DFT-r2SCAN run on IrPd (space group Fddd) finished: Θ_D (elastic) = 364.8 K
SOGGA run on Ba2Pt6AlP (space group R-3m), neutral aluminum-on-platinum antisite defect (Al(Pt)), 30-atom cell, from the pure elements (remark: doubtful: it includes the strain energy of another functional's geometry) finished: defect formation energy = 0.11 eV
DFT-HSE06 run on W2CoNi(010) (space group C2/m), 5.5 Å film finished: net magnetization = 0.52 μB per atom
DFT-PBEsol run on Mn2HfZr2S8 (space group C2/m) finished: V/N = 20.2 Å^3/atom
r2SCAN+SOC run on Ag3In5Sn (space group Cm), neutral indium monovacancy (V(In)) (site 2 of 5), 27-atom cell finished: density of electronic states g(E) within roughly 0.4 eV on either side of the Fermi level = 0.398 states/eV per atom
LDA+U run on LiCrBr4 (space group P2/m), sheet, 1 layer finished: electron affinity = 5.69 eV
BEEF-vdW run on NbMo8 (space group I4/mmm) finished: theoretical energy band gap = 0.00 eV
DFT-HSE06 run on MgTiZn2 (space group P4/mmm), lithium-for-zinc substitution (Li(Zn)), 1 in 16 finished: density of electronic states g(E) within roughly 0.4 eV on either side of the Fermi level = 0.409 states/eV per atom
DFT (LDA) run on Zr2C(10-11) (space group R-3m), 11.3 Å film finished: electron work function = 3.41 eV
TM run on In4Ga3As3Sb4 (space group P1), phosphorus-for-arsenic substitution (P(As)) (next to 4 In), 1 in 6 (remark: doubtful: it includes the strain energy of another functional's geometry) finished: energy of substitution = 0.07 eV
DFT-HSE06 run on ScRuSi (space group P-62m) finished: density of electronic states g(E) within roughly 0.4 eV on either side of the Fermi level = 0.148 states/eV per atom
DFT-PBEsol run on Rb2AsSnH (space group P21/m) finished: ΔE_f = -0.32 eV/atom
DFT-r2SCAN run on Hf2Al2Si2C5 (space group R3m) finished: density of electronic states g(E) within roughly 0.4 eV on either side of the Fermi level = 0.137 states/eV per atom
DFT (LDA) run on Pd2NiZn (space group Fm-3m), neutral nickel-on-palladium antisite defect (Ni(Pd)), 32-atom cell finished: density of electronic states g(E) within roughly 0.4 eV on either side of the Fermi level = 1.481 states/eV per atom, degree of spin polarisation around E_F = -26.50 %, net spin magnetisation per cell = 3.117 Bohr magnetons, maximum spin magnetic moment on a single atom = 0.312 Bohr magnetons
DFT-HSE06 run on Pt8Cu (space group I4/mmm) finished: ΔE_f = -0.09 eV/atom
MACE-MPA-0 (machine-learned potential) run on BiTeO3I (space group P21/c), antimony-for-bismuth substitution (Sb(Bi)), 1 in 4 (remark: doubtful: it includes the strain energy of another functional's geometry) finished: energy of substitution = 0.35 eV